When InBiSc2Te6 (space group Pm) is calculated with PET-MAD-S 1.6+D3(BJ) (machine-learned potential), the average volume per atom is 31.1 Å3/atom.

We ran MACE-MPA-0 (machine-learned potential) on Li2TaNbO6 (space group R3) and found that its average volume per atom is 11.0 Å3/atom.